Calculations on P42/mnm MgF2(100) on F-43m ZnSe(100) with r2SCAN+rVV10 yield a work of separation of 0.207 J/m², a shortest distance across of 2.35 Å and an interface dipole of -0.0666 eV. Calculations on the interface between Tm and ZnTe(110) with r2SCAN with HSE06 band edges (remark: this method failed a lab check: a barrier's change between two contacts on one III–V crystal; this method failed a lab check: a barrier's change between two nitrides or other such compounds on Si or Ge; 4f levels left out) yield an electron barrier of 0.696 eV and a hole barrier of 1.26 eV. Calculations on tetragonal Hf2Si(101) on antifluorite Ir2P(110) with r2SCAN+rVV10 yield a work of separation of 4.46 J/m², a shortest distance across of 2.32 Å and a contact potential of -1.50 eV. With r2SCAN+rVV10 with HSE06 band edges, we obtain for the hexagonal Sr(10-11)/tetragonal AlGaAs2(100) [zincblende (110)] interface (remark: this method failed a lab check: a barrier's change between two metals on one substrate) an electron barrier of 1.03 eV and a hole barrier of 0.716 eV. Calculations on tetragonal TmOI(001) on top of α-SrTa2O6(001) with r2SCAN+rVV10 with HSE06 band edges (remark: 4f levels left out) yield a valence offset (film less substrate) of 1.24 eV and a conduction offset (film less substrate) of 0.449 eV. Calculations on Im-3m Nb(110) on C2/c Ta2O5(110), fit 3 with r2SCAN+rVV10 (remark: this method failed a lab check: work of separation) yield a work of separation of 1.93 J/m². Calculations on KNb0.5Sb0.5O3/SrSnO3 on KNbO3(001) with a dielectric-dependent hybrid + SOC yield a hole barrier from the first layer into the second of 0.273 eV, a theoretical first layer's gap of 4.42 eV and a theoretical second layer's gap of 4.49 eV. With r2SCAN+rVV10, we obtain for cubic ScB12(110) on rhombohedral BiI3(01-12) (remark: this method failed a lab check: work of separation) a work of separation of 1.09 J/m².